DFT results

According to rev-vdW-DF2, CH3CH2C(C)O adsorbed on Mo(321) has a net Bader charge on the adsorbate of -1.48 e, a work function change on adsorption (one adsorbate per 1.11 nm²) of -0.18 eV and a highest harmonic wavenumber of the adsorbate of 3019 cm-1.
According to rev-vdW-DF2, hydrogen adatom on hydrogen-precovered ruthenium (0001) (7.5 × 10¹⁴ preadsorbed atoms/cm²) (cell cross-section 1.59 nm^2) has a net Bader charge on the adsorbate of -0.25 e, a work function change on adsorption of -0.01 eV and a highest harmonic wavenumber of the adsorbate of 1130 cm-1.
At the rev-vdW-DF2 level, CHC on I/Ir(111) at an I precoverage of 3.9 atoms/nm² (cell cross-section 1.03 nm^2) shows a net Bader charge on the adsorbate of -0.48 e, a work function change on adsorption of 0.09 eV and a highest harmonic wavenumber of the adsorbate of 3129 cm-1.
According to r2SCAN+rVV10, Mo(NMe2)4 adsorbed on amorphous SiO2 with 4.1 Si-CH3 per nm² (undissociated, 0.69 molecules/nm²) (remark: one small patch, and a learned potential made the glass) has a net Bader charge on the adsorbate of 0.01 e and a vacuum level shift on adsorption of 0.02 eV.